[rev-vdW-DF2] SiH/CoSi2(110) with mixed Co/Si termination (remark: this method missed its lab check): E_f (vs. SiH4(g), H2(g)) = -0.84 eV